Calculated properties

## (311) pyrochlore Ca2Nb2O7 surface
r²SCAN results
surface energy: 1.5 J/m2

## (010) ZrSn2 surface (Fddd)
r²SCAN+rVV10 results
surface energy: 1.4 J/m2